We ran r²SCAN+U on SrCo2(AsO4)2 in P-1 and found that its D_calc is 4.81 g/cm^3 and its decomposition energy ΔE_d (compound minus competing phases) is -10 meV/atom.

When MnPd2 in Cmmm is calculated with r²SCAN, the D_calc is 9.99 g/cm^3, the decomposition energy ΔE_d (compound minus competing phases) is 20 meV/atom, the cohesion energy is 4.24 eV/atom and the DOS at E_F is 0.33 per eV per atom.